hexagonal CdTe; r2SCAN+rVV10; ⟨γ⟩_Wulff 0.39 J m⁻²; flatness of the equilibrium crystal shape 1
ZrTaSi<sub>2</sub>PS (space group P4/nmm); r2SCAN; ⟨γ⟩_Wulff 0.62 J m⁻²; relative area of the most exposed facet family in the Wulff construction 73 %; flatness of the equilibrium crystal shape 5.59; elongation of the equilibrium morphology 1; sphericity Ψ of the equilibrium particle shape 0.59; 5 nm particle formation energy -0.867 eV per atom
CsLuO<sub>2</sub> (space group R-3m); r2SCAN; ⟨γ⟩_Wulff 0.36 J m⁻²; relative area of the most exposed facet family in the Wulff construction 52 %; flatness of the equilibrium crystal shape 1.36; elongation of the equilibrium morphology 1; sphericity Ψ of the equilibrium particle shape 0.87; 5 nm particle formation energy -2.803 eV per atom
ScNbO<sub>4</sub> (space group C2/m); r2SCAN; ⟨γ⟩_Wulff 0.78 J m⁻²; relative area of the most exposed facet family in the Wulff construction 41 %; flatness of the equilibrium crystal shape 1.02; elongation of the equilibrium morphology 1.25; sphericity Ψ of the equilibrium particle shape 0.83; 5 nm particle formation energy -3.254 eV per atom
Rb<sub>3</sub>SrIO<sub>6</sub> (space group R-3c); r2SCAN; ⟨γ⟩_Wulff 0.43 J m⁻²; relative area of the most exposed facet family in the Wulff construction 77 %; flatness of the equilibrium crystal shape 1; elongation of the equilibrium morphology 3.19; sphericity Ψ of the equilibrium particle shape 0.79; 5 nm particle formation energy -1.510 eV per atom
MgAl<sub>3</sub> (space group P6<sub>3</sub>/mmc); r2SCAN; ⟨γ⟩_Wulff 0.82 J m⁻²; relative area of the most exposed facet family in the Wulff construction 38 %; flatness of the equilibrium crystal shape 1; elongation of the equilibrium morphology 1.1; sphericity Ψ of the equilibrium particle shape 0.94; 5 nm particle formation energy 0.143 eV per atom
Zr (space group Cmcm); r2SCAN; ⟨γ⟩_Wulff 1.70 J m⁻²; relative area of the most exposed facet family in the Wulff construction 18 %; flatness of the equilibrium crystal shape 1; elongation of the equilibrium morphology 1.02; sphericity Ψ of the equilibrium particle shape 0.96; 5 nm particle formation energy 0.357 eV per atom; vs experiment: Zr (α (hcp), P63/mmc): mean surface energy = 1.9 J/m²
Y2O2Te (space group I4/mmm); r2SCAN+rVV10; ⟨γ⟩_Wulff 1.03 J m⁻²; relative area of the most exposed facet family in the Wulff construction 44 %; flatness of the equilibrium crystal shape 1.39; elongation of the equilibrium morphology 1; sphericity Ψ of the equilibrium particle shape 0.92; 5 nm particle formation energy -3.146 eV per atom